compound & space group & case & theory & nearest H–Cu separation [Å] \\
\hline
Cu & Fm-3m & F-H pair (F on Cu's site and interstitial H), 108-site supercell, 2.76 Å apart, sharing 3 host neighbours, H beside 6 Cu & r²SCAN & 1.82 \\